AbBcA BaCcB configuration of double-layer In2S3 (α-In2Se3 structure type, outer cations tetrahedral, inner cations octahedral), under a vertical pressure of 4 GPa, sites lettered from the bottom, anions in capitals by optB86b-vdW (remark: not checked against measurements; a layer's own planes slip at some shifts, so it may keep its form only by symmetry) → interlayer spacing d (between the facing atomic planes) 2.467 Å, electrostatic potential jump from the vacuum below to the vacuum above 25.0 mV, interlayer shear phonon frequency with the layers treated as rigid 26.3 cm⁻¹, ω_LBM (rigid layers) 44.6 cm⁻¹, avg. ESP at upper-layer atoms minus avg. ESP at lower-layer atoms 23.9 mV